crystal	space group	case	method	remark	result
GeO$_{2}$/Ge(001) interface with Sb substituting the Ge of a dangling bond backed by two Ge and one O	-	depth in Ge = 0.8 Å, relative to interface 1	HISS	one site in one model; shallow levels aren't counted	stable defect charge state q from VBM to CBM of Ge 0.00 e
bare monoclinic ZrO2(-111)	-	ordered monolayer of the phosphonic acid C12H11O3P (R-PO(OH)2 → RPO3H* + H*, R = biphenyl-4-yl, H* on a surface anion)	r2SCAN+rVV10 on rev-vdW-DF2 geometries	this kind of calculation missed its lab check; at one density or more, a proton has passed between the heads, so the equation gives their average form; at one density or more, protons moved, so the layer isn't quite the equation's product	surface density that minimises the energy per molecule, of the two values 2.25 and 4.51 2.25 molecules/nm²
hexagonal BN	-	magnesium–nitrogen defect pair (Mg$_\text{B}$–N$_\text{B}$), at the measured lattice, charge +1, atom: N with 3 N at 1.28 to 1.38 Å, part of the defect	r2SCAN meta-GGA	-	ground-state Bader charge of N 0.06 e
a-In-Zn-O (cation ratio In:Zn = 5:1)	-	In atom (bonded to 5 O at 2.02 to 2.21 Å), defect-free, melt-quenched sample 7	LAK on r2SCAN geometries	such values missed their lab check, which had only other elements; a learned potential made the glass	¹¹⁵In C_Q -134 MHz
SiH3SiHSiH3 adsorbed on Co/Si-terminated CoSi(100) precovered with 8.5 Cl per nm²	-	1.17 nm² cell	rev-vdW-DF2	the surface itself rearranges; the layer rearranges into a higher form than its reference, and a lower one may exist	q$_{Bader}$(ads) 0.31 e; work-function difference between the surface with and without the adsorbate -0.28 eV; top harmonic vibrational frequency of the adsorbed species 2191 cm^-1
reaction Ru(CH2CHCH2)2(cod)* → Ru(CH2CHCH2)(cod)* + CH2CHCH2* on Ru(0001) precovered with 7.5 NH per nm²	-	1.59 nm² cell, cod: 1,5-cyclooctadiene	harmonic transition-state theory on optB88-vdW//rev-vdW-DF2	the same calculation in rev-vdW-DF2 missed its lab check on clean surfaces' barriers; the layer has a lower arrangement that the search missed; may be too fast, as any rise to the separated fragments isn't counted	log10 k$_{f}$(200 °C) in s⁻¹ 0.2; log10 k$_{f}$(300 °C) in s⁻¹ 2.5; log10 k$_{f}$(400 °C) in s⁻¹ 4.2; decadic logarithm of the reactive sticking coefficient at 300 °C in the absence of blocking by the layer -5.8
adsorbed CF$_{2}$O on Rh(100)	-	-	rev-vdW-DF2	some starts fell apart, so it may be short-lived	change in zero-point energy upon adsorption -0.02 eV; q$_{Bader}$(ads) -0.73 e; work function change upon adsorption at one adsorbate per 1.16 nm² 0.34 eV; top harmonic vibrational frequency of the adsorbed species 1010 cm^-1
a-Ga-Zn-O (cation ratio Ga:Zn = 1:2)	-	Zn atom (bonded to 4 O; 3.40 Å from the defect) at interstitial H (charge -1; as H on metal; nearest metals Zn at 1.7 Å, Ga at 1.7 Å, Ga at 2.7 Å, Zn at 2.8 Å and Zn at 3.1 Å)	r2SCAN meta-GGA	such values missed their lab check; a learned potential made the glass; usually not the lowest form at this charge	⁶⁷Zn quadrupole coupling C_Q (eQV_zz/h) 21.6 MHz; asymmetry parameter η of the electric field gradient tensor 0.45
amorphous oxide with a metal composition of In:Ga:Zn = 1:2:1	-	O atom (bonded to 2 In, 1 Ga and 1 Zn; 4.00 Å from the defect) at an O vacancy (charge 0; the missing O was bonded to 2 Ga and 1 Zn; nearest metals Zn at 1.6 Å, Ga at 1.7 Å, Ga at 2.3 Å, Ga at 2.8 Å and Zn at 3.7 Å)	LAK on r2SCAN geometries	such values missed their lab check; a learned potential made the glass	nuclear quadrupole coupling constant C_Q of ¹⁷O 2.23 MHz
Ge$_{4}$SeS$_{3}$	P-1	cadmium substitutional on germanium (Cd$_\text{Ge}$), ordered alloy, Wyckoff position 2i, coordinated by 3 S at an average distance of 2.44 Å	r2SCAN+rVV10 with HSE06 band edges	a further charge may be stable	only stable charge state 0.00 e
a-In-Zn-O (cation ratio In:Zn = 1:2)	-	O atom (bonded to 1 In and 3 Zn; 2.73 Å from the defect) at an O vacancy (charge 0; the missing O was bonded to 1 In and 3 Zn; nearest metals Zn at 1.6 Å, In at 1.6 Å, Zn at 2.2 Å, Zn at 2.8 Å and In at 3.3 Å)	r2SCAN meta-GGA	such values missed their lab check; a learned potential made the glass; it may ionize in a larger cell	nuclear quadrupole coupling constant C_Q of ¹⁷O -3.48 MHz; asymmetry parameter η of the electric field gradient tensor 0.86
amorphous In-Ga oxide (In:Ga = 2:1)	-	Ga atom (bonded to 5 O; 2.95 Å from the defect) at interstitial H (charge -1; as a hydroxyl; nearest metals In at 2.4 Å, In at 2.5 Å, In at 2.5 Å, In at 2.6 Å and Ga at 3.0 Å)	r2SCAN meta-GGA	such values missed their lab check; a learned potential made the glass; metals trap two of the electrons, and in HSE06 such forms are almost never as stable as charge +1; includes a lasting rearrangement of the glass	gallium-71 quadrupolar coupling C_Q 11.3 MHz; asymmetry parameter η of the electric field gradient tensor 0.58
monoclinic Ga$_{2}$O$_{3}$	-	magnesium–tin defect pair (Mg$_\text{Ga}$–Sn$_\text{Ga}$), charge +1, spin 1/2, on the Ga site with 6 O at a mean 2.00 Å and the Ga site with 6 O at a mean 2.00 Å, about C1 symmetry, nucleus: Ga with 4 O at 1.81 to 1.92 Å, 1.92 Å from the atom with the most spin	HSE06 hybrid DFT	the isotropic part lacks core polarization	⁶⁹Ga isotropic hyperfine coupling -75.1 MHz; axial hyperfine coupling constant b of ⁶⁹Ga (with A∥ = a + 2b) 2.08 MHz
bare AlN(11-20)	-	reaction N2H4(g) → N2H3* + H* (dissociative adsorption; N2H3 goes to the Al atom and H to the N atom) at two bonded surface atoms (bare Al and bare N), 1.07 nm² supercell	rev-vdW-DF2//r2SCAN+rVV10	not checked against measurements	binding energy of the reactant to the surface (negative if bound) -2.42 eV; final-state energy referenced to the separated reactants -1.89 eV; ΔE from the isolated reactants to the product at the lowest-energy site found -2.37 eV
AlOs	Pm-3m	free-standing 1.48 nm thick (110) film, conduction along [001] at 300 K, 7 atomic planes thick	PBEsol on rescaled r2SCAN geometries	not checked against measurements	ballistic conductance per unit width 22.6 G₀/nm; ballistic conductance per unit area 1.18 ×10¹⁵ S/m²; ballistic conductance per unit area relative to bulk 0.933; σ/σ$_{bulk}$ (same constant τ) 0.702
initially bare α-Al2O3(0001), then modified (O replaced by 2 Cl: 2.9 per nm²)	-	recoil ejection of Cl from the surface, kick along the outward normal to the Cl atom, which has 2 Cl-Al bonds to the surface and lies 0.24 Å below the highest atom, 1.37 nm² cell at 0 K	r2SCAN meta-GGA	-	average Cl-Al bond length to the surface before the kick 2.29 Å; Bader partial charge on the recoil chlorine atom before it is kicked -0.81 e; avg. Bader charge (bonded Al neighbors, pre-kick) 2.45 e